{"formula": "Cs2SnHgBr6", "sg": "Fm-3m", "case": "Sn_i^× defect, 40-atom cell", "xc": "DFT-HSE06", "remark": "doubtful: a hybrid seldom loses a moment, so this one has probably kept a false state from its start", "net magnetic moment of the simulation cell (spin only) [Bohr magnetons]": 0.000, "largest on-site spin moment [Bohr magnetons]": 0.446}